First-principles data

| formula | symmetry | case | functional | Bader charge of the Se atom in charge state +1 [e] |
|---|---|---|---|---|
| zinc-blende InSb | F-43m | Se on Sb's site | r2SCAN+rVV10 | -0.85 |